DFT results

O* + H2* → H* + OH* on Ru(10-11); rev-vdW-DF2; breaking H–H bond length in the transition state 1.01 Å; TS H···O distance (bond formation) 1.49 Å; ν_imag of the transition state (magnitude, slab frozen) 1042 1/cm; net adsorbate charge at the transition state from Bader analysis -0.82 e; change in forward activation energy on including zero-point energy -0.08 eV